{"formula": "ZrVBi", "sg": "I4/mmm", "xc": "HSE06", "volume [Å³/atom]": 22}
{"formula": "PdNi2InSb", "sg": "P3m1", "case": "at 5 GPa", "xc": "r2SCAN+rVV10", "volume [Å³/atom]": 16}
{"formula": "CaPtSiGe2", "sg": "I4mm", "case": "+1.2% biaxial strain in the (110) plane", "xc": "HISS", "volume [Å³/atom]": 19}
{"formula": "NiAlGe", "sg": "F-43m", "case": "+2.4% uniaxial strain along [110]", "xc": "r2SCAN", "volume [Å³/atom]": 15}
{"formula": "ZrPtPdZn", "sg": "I-4m2", "xc": "PBEsol", "volume [Å³/atom]": 16}
{"formula": "InGaAlVAs4", "sg": "Pm", "xc": "HSE06", "volume [Å³/atom]": 25}
{"formula": "Ta4TiW5", "sg": "P4/mmm", "xc": "r2SCAN+SOC", "volume [Å³/atom]": 17}
{"formula": "MgCd7SSe7", "sg": "P3m1", "case": "-1.5% biaxial strain in the (0001) plane", "xc": "LDA", "volume [Å³/atom]": 26}
{"formula": "Nb4N2SnS", "sg": "P-6m2", "xc": "rVV10", "volume [Å³/atom]": 15}
{"formula": "CaZn2AlGa", "sg": "F222", "xc": "PET-OMAD-S (machine-learned potential)", "volume [Å³/atom]": 18}
{"formula": "Nb4GeSiN2", "sg": "P-6m2", "xc": "N12", "volume [Å³/atom]": 13}
{"formula": "Hf2CuPdAl2", "sg": "C2/m", "xc": "SevenNet-0 (machine-learned potential)", "volume [Å³/atom]": 17}